DFT results

HgMoO4 (mercury(II) molybdate) (C2/c), uniaxially strained by +2.4% along [100], zero transverse strain by PBEsol (remark: without LO-TO splitting) → ω_max(Γ) 904 1/cm
Mg3Pt2Au (P4/mmm) by HSE06 (remark: without LO-TO splitting) → ω_max(Γ) 316 1/cm
ordered GaTe0.5S0.5 (P63mc), at 3 gigapascals by LDA (remark: without LO-TO splitting) → ω_max(Γ) 336 1/cm
AlCu2 (P21/m) by HSE06 (remark: without LO-TO splitting) → ω_max(Γ) 315 1/cm
LiRuF6 (R-3) by HISS (remark: without LO-TO splitting) → ω_max(Γ) 716 1/cm
CdSiF6 (R-3) by PET-MAD-S 1.6 (machine-learned potential) (remark: without LO-TO splitting) → ω_max(Γ) 699 1/cm
rocksaline MoMgN2, (10-10) in-plane biaxial strain of +1.5% by r2SCAN (remark: without LO-TO splitting) → ω_max(Γ) 771 1/cm
Ga2Ti6N (P-3m1) by PBEsol (remark: without LO-TO splitting) → ω_max(Γ) 597 1/cm